Calculated properties

perovskite KTaO3, (110) film at -2% biaxial strain, space group Amm2, pseudocubic axes a ≤ b by PBEsol (remark: not checked against measurements; functionals disagree on whether it's polar) → mean polar displacement of Ta along a 0.016 Å, mean polar displacement of Ta along b 0.015 Å, mean polar displacement of Ta along c 0.000 Å